Simulation summary

At the PET-OMat-S+D3(BJ) (machine-learned potential) level, CdZnTe2 (P3m1) shows an atomic volume of 31.4 Å3/atom.